Relaxed structures from a DFT study of the gas-phase protolysis HfCl4 + CH3CH2OH → Hf(CH3CH2O)Cl3 + HCl

They can include metastable forms and fragments. Learned potentials proposed many of the starting structures.

A free molecule (2 C, 3 Cl, 5 H, 1 Hf and 1 O atoms, singlet), relaxed in ωB97X-D3(BJ):
12
pbc="F F F"
Hf -1.095 -1.627 0.952
C 1.217 0.944 -1.057
H 2.012 0.364 -0.564
H 1.655 1.88 -1.438
H 0.842 0.362 -1.913
C 0.093 1.251 -0.084
H 0.462 1.835 0.777
H -0.705 1.836 -0.57
O -0.482 0.058 0.413
Cl 0.137 -3.255 -0.189
Cl -3.367 -1.807 0.414
Cl -0.769 -1.841 3.26

The reactants' complex (2 C, 4 Cl, 6 H, 1 Hf and 1 O atoms, singlet), relaxed in ωB97X-D3(BJ):
14
pbc="F F F"
Hf 0.097 1.233 1.876
Cl 0.018 2.911 3.498
Cl -0.808 2.431 0.07
Cl -1.222 -0.344 3.059
Cl 2.422 0.977 1.706
C -0.542 -0.835 -1.919
H -0.108 -0.906 -2.928
H -1.23 0.022 -1.893
H -1.115 -1.759 -1.736
C 0.564 -0.662 -0.9
H 1.277 -1.502 -0.903
H 1.129 0.265 -1.066
O 0.029 -0.537 0.44
H -0.51 -1.296 0.698
